DFT results

Compound	Symmetry	Case	Functional	Remark	Result	expt.
PdTi2W	No. 123	-	r2SCAN meta-GGA	-	volume 15.8 Å³ per atom	-
Fe6Ga6Mn	No. 71	-	DFT (PBEsol)	-	volume 13.1 Å³ per atom	-
C2Mo2Ti	No. 15	-	r2SCAN meta-GGA	-	incompressibility 243 GPa	-
Cu4HfTe4	P-43m	-	DD-RSH-CAM with spin-orbit coupling	-	theoretical energy band gap 2.19 eV	-
AlBiCdTe	No. 160	-	r²SCAN's bands fitted to HSE06's (with spin-orbit coupling)	-	HSE06+SOC band gap of the bands used 0.08 eV	-
Al4PtSi2Tb2	No. 139	-	r2SCAN meta-GGA	-	minimum over directions of the r2SCAN phonon-limited resistivity ρ at 300 K 20.25 μΩ-cm	-
RaLu2O4	Cmcm	-	PBE0	-	volume 15.6 Å³ per atom	-
Ca5Ga6O14	No. 36	-	PBE0	without LO-TO splitting	highest-frequency Γ mode without LO–TO splitting 791 cm⁻¹	-
Heusler Cu2HfAl	Fm-3m	-	the Boltzmann equation for a metal (on r²SCAN's electron-phonon coupling, with PBEsol's spin-orbit correction)	-	electron MFP at 300 K (r²SCAN, incl. SOC correction if any) 9.1 nm; resistivity due to phonon scattering at 300 K, calculated with the r2SCAN functional and any correction for spin-orbit interaction 13.11 μΩ-cm; electrical resistivity of a square nanowire 8 nm wide at 300 K (r2SCAN, with any SOC correction) 22.8 μΩ-cm; Drude momentum relaxation time of electrons at 300 K in r2SCAN, with any spin-orbit coupling correction included 11.1 fs; ratio of worst-direction to best-direction resistivity in r2SCAN, after any SOC correction 1.00; r2SCAN electron-phonon resistivity at 300 K in the lowest-resistivity direction, including any SOC correction 13.11 μΩ-cm	-
Ag2HgSe2SiTe2	No. 5	-	r²SCANh	-	theoretical energy band gap 1.30 eV	-
BiNbO6Ti	No. 33	start: r²SCAN, carriers: electrons	G0W0@r²SCAN, with spin-orbit coupling where it matters, at 300 K	-	n-type DOS effective mass m_d* at the G₀W₀ level 4.93 m_0	-
N3PSi	No. 4	-	HSE06 hybrid DFT	-	formation energy per atom -0.73 eV/atom	-
Cu2HgSe3SnTe	No. 8	-	r²SCAN+rVV10	-	spectral width of the hyperbolic region 0.00 eV; CIE 1976 a,b chroma 2; lightness L* 62; CIELAB a* -1; b* (yellowness/blueness) 2; solar absorption efficiency of a flat surface 66 %	-
In4Te3	No. 58	-	DFT (PBEsol)	-	net spin moment 0.00 Bohr magnetons per atom	-
FeMn2O5	No. 11	-	r²SCAN+U	-	volume 11.0 Å³ per atom	-
Rb2S7Sb4	No. 14	-	HSEsol	-	formation energy per atom -0.60 eV/atom	-
keutschite (AgAsCu2S4)	-	(213) facet	r2SCAN meta-GGA	may be polar	surface energy per unit area 0.38 J/m²	-
AuInLi2	No. 216	-	r2SCAN meta-GGA	-	plasma energy (minimum over polarisation directions) 7.57 eV; ω_p,mid/ω_p,max (principal values) 1; solar absorption efficiency of a flat surface 17 %; T_vis (daylight, 10 nm thick film) 61 %; −Re(ε)/Im(ε) at a wavelength of 350 nm 0.00; reflectance at 350 nm 24 %	-
CuAu-type GaInP2	-	(210) facet	r²SCAN+rVV10	-	surface energy per unit area 1.06 J/m²	-
CaZnSiO4·H2O	Cc	-	r²SCAN+rVV10	-	crystal density 3.39 g/cc; decomposition energy (negative if stable) -9 meV per atom; cohesive energy 5.09 eV/atom	density = 3.33 g/cm³ (clinohedrite, measured specific gravity)
Al2SiTe	Pna21	-	HSE06 hybrid DFT	-	theoretical energy band gap 1.63 eV	-
In7Te10	R32	-	r²SCAN+rVV10, averaged at 300 K	-	average hole effective mass 2.74 m_0	-
C4Hf5N	No. 166	-	r2SCAN meta-GGA	-	volume 12.3 Å³ per atom	-
CdKTbTe3	No. 63	-	r²SCAN+rVV10	4f moments left out	net spin moment 0.00 Bohr magnetons per atom	-
CaGeTe2	Pm	-	r²SCAN with the gap of HSE06, with independent particles	-	largest principal static electronic refractive index n(0) 3.75; single-oscillator energy E_0 2.5 eV	-
RuSiTi	No. 8	no spin	r2SCAN meta-GGA	-	formation energy per atom -0.93 eV/atom	-
Ag2HgS4Sn	No. 121	-	r²SCAN+rVV10	-	crystal density 5.66 g/cc; decomposition energy (negative if stable) 21 meV per atom; cohesive energy 3.15 eV/atom	Ag2HgS4Sn (orthorhombic): density = 5.774 g/cm³ (calculated from lattice parameters, X-ray)
CdAl4As4Se	R3m	-	HSE06 hybrid DFT	-	theoretical minimum direct band gap 2.34 eV; crystal density 4.16 g/cc; decomposition energy (negative if stable) 13 meV per atom	-
Sc12Co6Al	Im-3	-	r2SCAN meta-GGA	-	crystal density 4.25 g/cc; decomposition energy (negative if stable) 55 meV per atom; cohesive energy 4.42 eV/atom; density of states at the Fermi energy 0.68 per eV per atom	-
Ca3Ga4O9	No. 35	-	r2SCAN meta-GGA	-	shear modulus G 44 GPa; elastic modulus (E) 115 GPa	-
YPd2O4	I41/a	(110) surface	r2SCAN meta-GGA	-	surface energy per unit area 1.66 J/m²	-
NaCl-type SbSn	-	-	r2SCAN meta-GGA	-	shear modulus G 33 GPa; elastic modulus (E) 82 GPa	-